DFT results

Calculations on W2Re2TeSSe6 [Pm] with rVV10 (remark: doubtful: the cell and its end members may not have kept one structure) yield an energy relative to the composition-weighted average of WReSSe<sub>3</sub> and WReTeSe<sub>3</sub> in their Pmn21 forms of 2.802 meV per atom.